Calculated properties

Calculations on SrBi2O4 (C2/m, #12) with r²SCAN+D3(BJ) yield a formation energy of -1.9 eV atom⁻¹.
Calculations on Ti6PdAg (Pm-3, #200) with hybrid DFT (HSE06) (remark: doubtful: it includes the strain energy of another functional's geometry) yield a formation energy of -0.1 eV atom⁻¹.
Calculations on ordered Cs0.25Na0.25K0.5I (P2/m, #10) with hybrid DFT (HSE06) yield a formation energy of -1.6 eV atom⁻¹.
With optB88-vdW, we obtain for TiAu4Ag (C2/m) (remark: doubtful: it includes the strain energy of another functional's geometry) a formation energy of -0.2 eV atom⁻¹.
With SevenNet-0 (machine-learned potential), we obtain for zinc germanate (Zn2GeO4) (Cmmm, #65) a formation energy of -1.5 eV atom⁻¹.
Calculations on PbSeS (Ima2) with TPSS yield a formation energy of -0.4 eV atom⁻¹.
Calculations on InGa3AsBi3 (R3m, #160) with hybrid DFT (HSE06) yield a formation energy of -0.1 eV atom⁻¹.
With DFT-PBEsol, we obtain for ZnSe (Fm-3m) a formation energy of -0.4 eV atom⁻¹. In the lab, ZnSe (F-43m) shows a formation enthalpy of -163 kJ/mol (298 K).
With DFT-PBEsol, we obtain for MgAg4Zn2Ga (P4/mmm, #123) a formation energy of -0.1 eV atom⁻¹.
Calculations on ordered Ga1.5Al0.5PN (Pm, #6) with DFT (LDA) (remark: doubtful: it includes the strain energy of another functional's geometry) yield a formation energy of -0.6 eV atom⁻¹.
With hybrid DFT (HSE06), we obtain for PbCdSnS3 (P3m1, #156) (remark: doubtful: it includes the strain energy of another functional's geometry) a formation energy of -0.5 eV atom⁻¹.
With hybrid DFT (HSE06), we obtain for Ba2Ir2Zn (Immm, #71) (remark: doubtful: it includes the strain energy of another functional's geometry) a formation energy of -0.2 eV atom⁻¹.